Calculated properties

| Compound | System | Method | Remark | Result |
|---|---|---|---|---|
| a-In-Ga-O (cation ratio In:Ga = 2:1) | O atom (of those within 4 Å) whose 1s level changes most at an O vacancy (charge +2) | r2SCAN with half a core hole | such values missed their lab check; a learned potential made the glass; some sites aren't minima in HSE06; some sites include a lasting rearrangement of the glass | standard deviation (1σ) of the O K-edge absorption centroid shift over 35 sites 0.33 eV; O K-edge absorption centroid shift relative to the same atom without the defect, averaged over the 11 sites coordinated by 2 In and 1 Ga -0.15 eV; O K-edge absorption centroid shift relative to the same atom without the defect, averaged over the 7 sites coordinated by 2 In and 2 Ga -0.20 eV; ΔE_centroid(O K-edge), defect minus pristine at the same atom, mean of 5 sites bonded to 3 In -0.06 eV; O K-edge absorption centroid shift relative to the same atom without the defect, averaged over the 6 sites coordinated by 3 In and 1 Ga -0.36 eV; O K-edge absorption centroid shift relative to the same atom without the defect, averaged over the 4 sites coordinated by 1 In and 2 Ga 0.12 eV |
| reduced-density amorphous InGaZnO4 (ρ = 4.75 g cm⁻³) | O atom (of those within 4 Å) whose 1s level changes most at an O vacancy (charge 0) | r2SCAN with half a core hole | such values missed their lab check; a learned potential made the glass; some sites aren't minima in HSE06; some sites include a lasting rearrangement of the glass | standard deviation (1σ) of the O K-edge absorption centroid shift over 32 sites 0.21 eV; O K-edge absorption centroid shift relative to the same atom without the defect, averaged over the 5 sites coordinated by 2 In and 1 Ga 0.06 eV; O K-edge absorption centroid shift relative to the same atom without the defect, averaged over the 5 sites coordinated by 2 In and 1 Zn -0.01 eV; site-matched ΔEc of the O K edge relative to the pristine host, averaged over 6 sites bonded to 1 In, 1 Ga and 1 Zn -0.15 eV |
| a-Ga-Zn-O (cation ratio Ga:Zn = 2:1) | hydroxyl's O at interstitial H (charge +1) | r2SCAN with half a core hole | such values missed their lab check; a learned potential made the glass; some sites include a lasting rearrangement of the glass | standard deviation (1σ) of the O K-edge absorption centroid shift over 32 sites 0.27 eV; ΔE_centroid(O K-edge), defect minus pristine at the same atom, mean of 12 sites bonded to 2 Ga 1.33 eV; O K-edge absorption centroid shift relative to the same atom without the defect, averaged over the 10 sites coordinated by 1 Ga and 1 Zn 1.26 eV; O K-edge absorption centroid shift relative to the same atom without the defect, averaged over the 8 sites coordinated by 1 Ga and 2 Zn 1.13 eV |